Calculations on holes in Mg2ZnMoO6 (R3) with HSE06+SOC yield a maximum S²σ/τ at 300 K of 21 ×10¹⁰ W/(m K² s), a maximum S²σ/τ at 600 K of 42 ×10¹⁰ W/(m K² s) and a maximum S²σ/τ at 900 K of 53 ×10¹⁰ W/(m K² s).